Computed values

Calculations on the reaction [C4H9S]* + Y(MeCp)3 → MeCp* + [C4H9S]Y(MeCp)2 (Y(MeCp)3 = tris(methylcyclopentadienyl)yttrium) at a full inhibitor layer of butanethiol (bound by BuSH + OH* → C4H9S* + H2O; 3.3 per nm²), less one molecule per cell, on amorphous HfO2 with 6.7 OH/nm² (1.19 nm² cell, gas at 10 Pa) with transition-state theory on r2SCAN+rVV10 (remark: not checked against measurements; from a constrained structure, not a true saddle; one patch of a glass that a learned potential made; the constraint may raise the top; the products lie above the transition state; the separated products may be too high; with estimated vibrations) yield a log₁₀ of the net reaction rate per surface site (s⁻¹) at 150 °C, side reactions ignored of -17.7, a log₁₀ of the net reaction rate per surface site (s⁻¹) at 250 °C, side reactions ignored of -12.6 and a log₁₀ of the net reaction rate per surface site (s⁻¹) at 350 °C, side reactions ignored of -10.8.